We ran rev-vdW-DF2 on RuCp adsorbed on Ru(10-11) and found that its shortest bond from adsorbate Ru to surface Ru is 2.48 Å, its longest Ru–C bond in the adsorbed species is 2.29 Å and its intramolecular C–C bond length of the adsorbed species is 1.43 Å.